[r2SCAN on r2SCAN+rVV10 geometries] OH-terminated m-HfO2(-111) (terminal OH: 2.3 nm⁻², bridging OH: 2.3 nm⁻²), surface O atom (bonded to 3 Hf, and to Si of the adsorbate; 1.4 Å below the adsorbate-free surface's top heavy atom) beside the adsorbed product of the step O-H* + SiH3(NSi2H6) → O-SiH3* + disilazane, θ = 0.76 nm⁻² (remark: the product may have lower forms): Bader charge on O in the ground state = -1.50 e, Bader atomic charge q(O) in the core-hole final state, hole charge counted = -0.91 e